First-principles data

- hydroxylated α-Al2O3(0001) termination with 15.3 μ-OH/nm², surface O atom (bonded to H and 2 Al, and to Hf of the adsorbate; donating an H bond to O; 0.1 Å above the adsorbate-free surface's top heavy atom; one of 2 alike) beside the adsorbed product of the step O-H* + Hf(OtBu)4 → O-Hf(OtBu)3* + tBuOH, θ = 0.73 nm⁻²: HSE06 ΔSCF on r2SCAN+rVV10 geometries (remark: its lab check passed, but had no case like this; the product may have lower forms) O 1s core-level binding energy (CLBE, from the surface's pre-adsorption vacuum level, aligned to one measured peak) 535.77 eV, O 1s binding energy shift relative to the substrate peak 1.62 eV
- wurtzite GaN [P63mc], interstitial Au, in its lowest form at each charge: DD-r2SCAN (remark: not checked against measurements) double donor level (+1/+2) above E_v 0.30 eV, pressure coefficient of the (+2/+1) charge transition level with respect to the valence band edge -10 meV/GPa, pressure coefficient of the energy separation from the (+2/+1) level up to the CBM 48 meV/GPa
- Si(100)-(2×1) slab fully Cl-capped at the dimers, one Cl per dimer atom, etch step (*Ge)2(*SiCl)SiCl → the surface without it + SiCl2(g) (SiCl2 leaving, with its neighbour's Cl; Ge in place of two of the site's Si neighbours), lateral cell area of 1.18 nm²: r2SCAN+rVV10 (remark: for the first to leave a perfect terrace) ZPVE correction to the reaction energy to the isolated products -0.12 eV
- non-crystalline SiC hydrogenated to 42 at.% H (cell formula Si40C44H60), one CO molecule, min.-energy site, 1 cell, d(center–nearest atom) = 2.43 Å in pristine glass, min. contact d(C···H) = 2.40 Å: rev-vdW-DF2 on r2SCAN+rVV10 geometries (remark: not checked against measurements; the glass is a bond-switching model; for the intact gas, which may also react with the glass) incorporation energy E_inc (free-gas reference, negative means bound) -0.21 eV
- bare TiN(100), reaction Ru(EtCp)(dmpd) → Ru(dmpd)* + EtCp* (Ru(EtCp)(dmpd) = (2,4-dimethylpentadienyl)(ethylcyclopentadienyl)ruthenium) at a full inhibitor layer of trimethoxy(propyl)silane (bound by Si(nPr)(OMe)3 → SiC5H13O2* + CH3O*; 1.7 per nm²), 1.78 nm² cell: rev-vdW-DF2//r2SCAN+rVV10 (remark: not checked against measurements; from a constrained structure, not a true saddle) E_TS relative to the separated reactants 2.97 eV, increase in TS energy caused by the inhibitor, relative to the uninhibited surface, each at its best site 2.35 eV
- vacant O site near the boundary between non-crystalline Al2O3 and non-crystalline In3GaZn2O8, distance from interface 1 into the amorphous In3GaZn2O8: 0.4 Å: HSE06 (remark: one site in one model; shallow levels aren't counted; a lower structure may be missing) most stable charge state over the full E_F range of the a-In3GaZn2O8 bandgap 2 e
- gas-phase ion-pair formation e⁻ + Zn(OtBu) → Zn⁺ + OtBu⁻ + e⁻: PBE0-D3(BJ)//ωB97X-D3(BJ) (remark: not checked against measurements) thermodynamic threshold energy at 0 K 8.86 eV
- isolated neutral Ne–Cd atom pair, zero of energy at infinitely separated atoms, lowest electronic state obtained: scalar-relativistic Hartree-Fock (remark: not checked against measurements) interaction energy at a separation of 1.8 Å 3.273 eV, interaction energy at a separation of 2 Å 1.731 eV, interaction energy at a separation of 2.2 Å 0.984 eV, interaction energy at a separation of 2.4 Å 0.585 eV, interaction energy at a separation of 2.6 Å 0.356 eV, interaction energy at a separation of 2.8 Å 0.219 eV
- isolated Ru_ad on Cu(111) (biaxial tension, ε = 3%): transition-state theory on PBEsol with r2SCAN+rVV10's prefactor (remark: not checked against measurements; only a scale, as the barrier is under 3 kT) hopping rate per path in the easiest direction at 25 °C 1e+12 s⁻¹, hopping rate per path in the easiest direction at 100 °C 1.2e+12 s⁻¹, hopping rate per path in the easiest direction at 250 °C 1.3e+12 s⁻¹, hopping rate per path in the easiest direction at 400 °C 1.4e+12 s⁻¹
- silica, O knock-on, alpha-quartz lattice, 180-atom simulation box at 0 K, single 35.7 eV recoil event along [-0.37 -0.63 1 -0.83] from a site 2-fold coordinated by Si, 23° off head-on with a bonded neighbor, Si atom 1.5 Å along and 0.6 Å off the launch line: r2SCAN molecular dynamics number of surviving O vacancies 0.00, number of surviving Si vacancies 0.00, total number of atoms left in interstitial, off-lattice or antisite positions 3, number of replacement atoms (excluding antisites) 0.00, final displacement of the primary knock-on atom 1.9 Å
- phosphosilicate glass with one P to eight Si (modelled as Si32P4O74), one Kr atom, at one cell's bottleneck, in a ring of 11 Si, 1 P and 12 O atoms, centred 2.07 Å from the nearest atom of the undisturbed glass, closest contact Kr to O 2.65 Å: r2SCAN on r2SCAN+rVV10 geometries (remark: not checked against measurements; the glass is a bond-switching model) E_TS − E_gas for permeation (TS: highest point of the easiest path through the glass, gas: free-gas reference state) 1.67 eV, E_TS − E_min for diffusion (TS: highest point of the easiest path through the glass, min: lowest-energy site) 1.74 eV
- pristine Mo(110), reaction MoO2Cl2 → MoOCl2* + O* at a full inhibitor layer of acetylacetone (enol) (bound by Hacac → C5H7O2* + ½ H2; 3.3 per nm²), supercell area 1.54 nm², p_gas = 10 Pa: transition-state theory on rev-vdW-DF2//r2SCAN+rVV10 (remark: not checked against measurements; from a constrained structure, not a true saddle; the inhibitors move aside, over an unknown barrier; the top may be a constrained point on the way into the layer; with estimated vibrations) decadic logarithm of the reverse reaction rate constant, k in s⁻¹, at 400 °C -0.1
- gas-phase dissociation IrCp(SMe2) → Ir(SMe2) + Cp: PBE0-D3(BJ)//ωB97X-D3(BJ) (remark: not checked against measurements; a ground state's spin is unsure) bond dissociation energy at 0 K 3.49 eV
- gas-phase reaction ZrCl4 + H2O → ZrCl3(OH) + HCl: PBE0-D3(BJ) (remark: not checked against measurements; the saddle lies below the separated products; the barrier from the reactants' complex may be much higher) ΔH^‡ at 298 K for one step, referenced to isolated reactants 12.6 kJ/mol, ΔS_act at 298 K, 1 bar (one step, reactants at infinite separation) -129 J/(mol K)
- MgIr3Si7 [R-3c], r2SCAN structure: LAK + Boltzmann transport with a constant relaxation time (remark: the same calculation in r2SCAN missed its lab check on Hall coefficients for a constant mean free path) weak-field ordinary Hall coefficient at 295 K with the magnetic field along the a axis 8.28 ×10⁻¹⁰ m³/C, initial slope dρ_H/dB of the ordinary Hall resistivity at 295 K for B ∥ c (negative if electron-like) 9.74 ×10⁻¹⁰ m³/C, 295 K ordinary Hall coeff. (low field, avg. over directions, − for electrons, + for holes) 8.76 ×10⁻¹⁰ m³/C
- cubic copper(I) oxide [Pn-3m], point defect v_O, lowest-energy configuration for each charge state: DD-r2SCAN (remark: not checked against measurements) diagonal component of the isotropic elastic dipole tensor, P_11 = P_22 = P_33 (charge state 0, positive for lattice expansion) -14.9 eV